Within rMS-RPBEl, hexagonal AsSeBr (P6₃mc) is found to have a me* of 0.47 mₑ.

Within r²SCAN, orthorhombic HgAg₂SiS₄ (Pmn2₁) is found to have a me* of 0.20 mₑ.

rhombohedral Zn₄CdSeTe₄ (R3m) was studied in HISS, where its me* equals 0.16 mₑ.

trigonal ZnLiRbO₂ (P3m1) was studied in PBEsol, where its me* equals 0.29 mₑ.

Within r²SCAN, orthorhombic SnCa₂S₃ (Immm) (remark: doubtful: the cell's symmetry or starting geometry may have kept it from a lower structure) is found to have a me* of 0.21 mₑ.

monoclinic CdCu₂SiSTe₃ (Cm) was studied in PBEsol (remark: doubtful), where its me* equals 0.08 mₑ.

Within rVV10, orthorhombic ZnSn₃O₄ (Amm2) is found to have a me* of 0.40 mₑ.

triclinic Ga₂Rb₂Br₅Cl (P1) was studied in r²SCAN, where its me* equals 0.77 mₑ.